Formula & Case & Method & Remark & Stable charge state with the Fermi level at the VBM of orthorhombic Hf$_{0.5}$Zr$_{0.5}$O$_2$ [e] & Equilibrium defect charge state for E$_F$ at the orthorhombic Hf$_{0.5}$Zr$_{0.5}$O$_2$ CBM [e] \\
\hline
V_O + 2H defect close to the orthorhombic Hf$_{0.5}$Zr$_{0.5}$O$_2$(100)/amorphous SiO$_2$ interface & 1.8 Å into the orthorhombic Hf0.5Zr0.5O2 from interface 1 & TASK & one site in one model; shallow levels aren't counted; the passivant doesn't stay bonded at the defect; the defect moves or rebonds away from this site & 4 & -2 \\
oxygen at an interstitial site near the junction of orthorhombic-phase Hf$_{0.5}$Zr$_{0.5}$O$_2$(100) and amorphous Al$_2$O$_3$ & 4.7 Å into the orthorhombic Hf0.5Zr0.5O2 from interface 2, bonded to 1 Hf + 2 Zr at charge 0, bonded to 2 Hf + 2 Zr at charge -2 & r2SCAN & one site in one model; shallow levels aren't counted; the defect moves or rebonds away from this site; its depth differs with its charge & 0.00 & -2 \\